Calculated properties

Task: estimate the PBEsol result for a single Al adatom on Mo(110) under 1.5% of biaxial compression (remark: the same calculation in r2SCAN+rVV10 missed its lab check on metal adatoms).
Answer: energy change on adsorbing an isolated atom on the surface (negative if bound) -4.179 eV